With SevenNet-0 (machine-learned potential), we obtain for CuFe₂IO₆ (R3, no. 146) (remark: doubtful: the cell is unstable against strain in DFT) an incompressibility of 86 GPa. With PBEsol, we obtain for RhW (Pmma, no. 51) an incompressibility of 320 GPa. Calculations on Cd2SiGeP4 (I-4) with r2SCAN yield an incompressibility of 79 GPa. Calculations on F₆Rb₃Zn (P-1, no. 2) with PBEsol yield an incompressibility of 33 GPa. Calculations on CaHfIr₂Nb (I-4m2, no. 119) with PET-OMat-S (machine-learned potential) yield an incompressibility of 131 GPa. With HISS, we obtain for AgCCuY₂ (P4/mmm, no. 123) an incompressibility of 93 GPa. Calculations on AlMo₆Ru (Pm-3, no. 200) with PBEsol yield an incompressibility of 263 GPa. Calculations on Ga₂ScZn (R-3m, no. 166) with PBEsol yield an incompressibility of 82 GPa.